Computed values

HSE06 on r2SCAN+rVV10 geometries gives non-polar orthorhombic (Pbcn) HfO2 with Al on 6.25% of the cation sites and H on 3.12% of the anion sites (stress-free, one quasi-random Hf30Al2O62H2 cell) (remark: not checked against measurements) a calculated E_g (counting any defect levels) of 6.22 eV.
HSE06 on r2SCAN+rVV10 geometries predicts that B3 (zinc blende) Zn0.67Mg0.33O with 4.17% of the anion sites substituted by S (stress-free, one quasi-random Zn32Mg16O46S2 cell) (remark: this method missed its lab check) has a calculated E_g (counting any defect levels) of 2.97 eV.
DD-PBE0 on r2SCAN+rVV10 geometries gives 16-formula-unit rock-salt MgO supercell with 2 B_Mg and 2 N_O (lowest arrangement found, stress-free, space group Cc) (remark: not checked against measurements; the rock-salt cell is probably only metastable) a calculated E_g of 6.87 eV.
HSE06 on r2SCAN+rVV10 geometries gives (Sr, Ge)-codoped w-GaN with Sr on 12.5% and Ge on 12.5% of cation sites (stress-free, one quasi-random Ga36Sr6Ge6N48 cell, lowest unconstrained path found for polarization reversal in 48 formula units) a calculated E_g (at the transition state) of 1.80 eV.
HSE06 on r2SCAN+rVV10 geometries predicts that polar orthorhombic (Pca21) HfO2 with La on 12.5% of the cation sites and compensating vacancies on 3.12% of the O sites (clamped to the polar phase's (001) plane at -2% biaxial strain, in its own lowest orientation, one quasi-random Hf28La4O62 cell) (remark: not checked against measurements) has a calculated E_g (counting any defect levels) of 5.53 eV.
HSE06 on r2SCAN+rVV10 geometries predicts that vacancy-compensated P21/c HfO2 with 6.25 cation% Y and 1.56% of the O sites empty (dopants filling adjacent cation layers in sequence, layer normal along c of the polar phase) (stress-free, Hf30Y2O63 cell) (remark: not checked against measurements) has a calculated E_g (counting any defect levels) of 5.18 eV.
r²SCAN predicts that P21/c ZrO2 co-doped with 3.12% Al on the cation sublattice and 1.56% Cl on the anion sublattice (stress-free, one quasi-random Zr31AlO63Cl cell) (remark: not checked against measurements) has a calculated E_g (counting any defect levels) of 4.19 eV.
r²SCAN gives layered hexagonal phase of AlN containing lithium at 8.33% and tantalum at 8.33% of the cation sites, constrained to stay flat (stress-free, one quasi-random Al40Li4Ta4N48 cell) (remark: the same calculation in HSE06 missed its lab check) a calculated E_g (counting any defect levels) of 1.27 eV.
PBEsol predicts that Y_Mg + V_Mg co-doped rocksalt MgO (4 and 2 per 16 f.u.) (lowest arrangement found, stress-free, space group C2) (remark: not checked against measurements) has a calculated E_g of 3.95 eV.
HSE06 on r2SCAN+rVV10 geometries predicts that polar o-Hf0.5Zr0.5O2 co-doped on the cation sublattice with Sr (6.25%) and Ta (12.5%) (stress-free, one quasi-random Hf13Zr13Ta4Sr2O64 cell, uniform polarization reversal with the polar and spacer layers swapping roles) (remark: another path to the same state is lower) has a calculated E_g (at the transition state) of 5.44 eV.
r2SCAN+rVV10 predicts that a 5-layer MoSe2 with stacking sequence AbA-BcB-AbA-BcB-CaC (sites lettered from the bottom, anions in capitals) (remark: not checked against measurements) has a calculated E_g of 1.09 eV.
HSE06 on r2SCAN+rVV10 geometries predicts that a rutile TiO2 supercell (16 formula units) with 1 Zn and 1 W substituting for Ti atoms (lowest arrangement found, stress-free, space group Fmm2) (remark: not checked against measurements) has a calculated E_g of 3.46 eV.
HSE06 on r2SCAN+rVV10 geometries gives perovskite GdScO3 ((111) film at 0% biaxial strain, space group P21/c) (remark: not checked against measurements; functionals give different space groups; 4f levels left out) a calculated E_g of 6.13 eV.
rev-vdW-DF2 with spin-orbit coupling gives a bilayer of GaSe-type GaInSe2 (Se-In-Ga-Se from the bottom) on SnSe2 in AbC BccB stacking (sites lettered from the bottom, anions in capitals, strained to a common lattice) (remark: not checked against measurements) a calculated E_g of 0.55 eV.
rev-vdW-DF2 with spin-orbit coupling predicts that a bilayer of ZrSSe (S-Zr-Se from the bottom) on ZrSe2 in AbC BcA stacking (sites lettered from the bottom, anions in capitals, strained to a common lattice) (remark: not checked against measurements; rough, as the gap is nearly or fully closed) has a calculated E_g of 0.06 eV.
HSE06 gives monoclinic (P21/c) Hf0.5Zr0.5O2 with Gd on 6.25% and Ti on 3.12% of cation sites and compensating vacancies on 1.56% of O sites (stress-free, one quasi-random Zr15Hf14Gd2TiO63 cell) (remark: not checked against measurements; 4f levels left out) a calculated E_g (counting any defect levels) of 4.43 eV.
optB86b-vdW gives a P-stacked heterobilayer of GaSe-structured AlSe over PtSe2 with the AbC BccB stacking sequence (sites lettered from the bottom, anions in capitals, strained to a common lattice) (remark: not checked against measurements) a calculated E_g of 1.20 eV.
rev-vdW-DF2 gives a bilayer of GaSe-type GaInSe2 (Se-Ga-In-Se from the bottom) on ZrSe2 in AbC BaaB stacking (sites lettered from the bottom, anions in capitals, strained to a common lattice) (remark: not checked against measurements) a calculated E_g of 0.50 eV.
LDA predicts that rock-salt CaO with 1 Ba for Ca in 16 formula units (stress-free, space group Im-3m) (remark: not checked against measurements) has a calculated E_g of 3.00 eV.
DD-PBE0 on r2SCAN+rVV10 geometries gives perovskite BaZrO3 with 2 Y for Ba and 1 Ba vacancy in 8 formula units (lowest arrangement found, stress-free, space group Pmm2) (remark: not checked against measurements) a calculated E_g of 5.43 eV.
HSE06 on r2SCAN+rVV10 geometries predicts that polar o-ZrO2 co-doped on the cation sublattice with La (6.25%) and Mo (3.12%) (stress-free, one quasi-random Zr29La2MoO64 cell, lowest unconstrained path found for polarization reversal in 32 formula units) has a calculated E_g (at the transition state) of 3.68 eV.
HSE06 on r2SCAN+rVV10 geometries gives HfO2:Sn (Pca2₁, Sn on 6.25% of cation sites) ((001) film at -2% biaxial strain, one quasi-random Hf30Sn2O64 cell, uniform polarization reversal with oxygen crossing the cation planes, through Pbcm) a calculated E_g (at the transition state) of 5.51 eV.
HSE06 on r2SCAN+rVV10 geometries predicts that Pca2₁ ZrO2 with 6.25% Lu on cation sites, compensated by vacancies on 1.56% of O sites ((111) film at 0% biaxial strain, one quasi-random Zr30Lu2O63 cell, uniform polarization reversal with oxygen crossing the cation planes, through Pbcm) has a calculated E_g (at the transition state) of 4.65 eV.
HSE06 on r2SCAN+rVV10 geometries predicts that Pca2₁ Hf0.5Zr0.5O2 with 12.5% La on cation sites, compensated by vacancies on 3.12% of O sites ((111) film at +2% biaxial strain, one quasi-random Hf14Zr14La4O62 cell, lowest unconstrained path found for polarization reversal in 32 formula units) (remark: the polar phase is strongly distorted; the saddle is unconfirmed) has a calculated E_g (at the transition state) of 5.12 eV.